Computed values

| Compound | Symmetry | Case | Theory | Mean outward relaxation of the nearest neighbours around the defect [angstrom] | Largest displacement of a host atom [angstrom] |
|---|---|---|---|---|---|
| tetragonal Sr2Zn4AlGe3 | No. 115 | neutral Sr-site vacancy (V_Sr), supercell of 30 atoms | DFT-r2SCAN | -0.043 | 0.087 |